DFT results

1. single Br atom on freestanding graphene with a pore formed by removing one C₆ ring and replacing the 6 edge atoms with O: rev-vdW-DF2 on r²SCAN+rVV10 geometries (remark: r2SCAN+rVV10 missed the one such barrier measured; partly strain, at r2SCAN+rVV10's lattice constant) transmission transition-state energy referenced to the adsorbed atom on the undefected layer 1.25 eV
2. one In atom on free-standing monolayer 1H-WSe2 with O in place of one Se of the upper face: HSE06+rVV10 on r²SCAN+rVV10 geometries (remark: the same calculation in r2SCAN+rVV10 missed its lab check) ΔE$_{min}$ (ref. adatom on pristine sheet) -0.44 eV